Calculated properties

wurtzite gallium nitride in P63mc, pair made of oxygen replacing nitrogen and fluorine at an interstitial site (O_{N}–F_{i}), charge +1, spin 1/2, about C1 symmetry, nucleus: Ga with 4 N at 1.94 Å, 1.94 Å from the atom with the most spin
functional: DD-PBE0 on HSE06 geometries
remark: this charge is never the stable one
quadrupole coupling eQVzz/h of ⁶⁹Ga: 15.2 MHz
net spin on the atom (in its Voronoi cell): -0.006 electrons